Computed values

MgRuIrGe in F4̄3m, cubic; PBEsol; calculated energy gap 0.00 eV
In₃AsSSe₂ (100) in Pmn2₁, orthorhombic, 4.1 Å film; HISS; calculated energy gap 3.15 eV
ordered Mg₀.₂₅Hg₀.₅Zn₀.₂₅Te (112̄0) in R3m, rhombohedral, 9.0 Å film; HSE06; calculated energy gap 1.86 eV
ZnAlSbTe in R3m, rhombohedral; HSE12; calculated energy gap 2.27 eV
AgPbSeF (100) in P4/nmm, tetragonal, 6.1 Å film; PBEsol; calculated energy gap 0.35 eV
ZnSe in Cmc21; PBEsol+D3; calculated energy gap 1.42 eV [experiment: ZnSe (F-43m): band gap 2.6 eV (0 K)]
CaZn2GaAl in Imm2, (100) surface, 8.1 Å film; PBEsol; calculated energy gap 0.00 eV
YGe₂NbO₆ in Amm2, orthorhombic; SOGGA; calculated energy gap 2.88 eV
BaCo₂Ge₂ (100) in I4/mmm, tetragonal, 4.0 Å film; PBEsol+DMFT; calculated energy gap 0.00 eV
Zr₂PtPdGa₂ (112̄0) in P6̄m2, hexagonal, 4.5 Å film; r2SCAN; calculated energy gap 0.00 eV
In5PAsSb3 in Imm2; LDA; calculated energy gap 0.00 eV
BaSr₂Mn₂Si₄O₁₄ in C2, monoclinic; HSE06; calculated energy gap 3.53 eV
Sc₃NO₃ (010) in P2₁/m, monoclinic, 4.7 Å film; PBEsol; calculated energy gap 2.09 eV
Sr₂Ag₂Ga in C2/c, monoclinic; HISS; calculated energy gap 0.00 eV
SnPbGe₄Si₁₀ in Amm2, orthorhombic; TASK; calculated energy gap 0.74 eV
V₃W₃Mo₂ in Immm, orthorhombic; HSE06; calculated energy gap 0.00 eV